1. ordered Hf0.5Zr0.5 [R-3m], neutral vacant Hf site, 32-atom simulation cell: DFT-PBEsol mean outward shift of the defect site's first shell of neighbours 0.014 Å, largest shift of a host atom 0.033 Å
2. Cs2GeCl6 [Fm-3m]: DFT-PBEsol lattice constant a 10.16 Å; vs experiment: a = 10.21 Å (I1_1)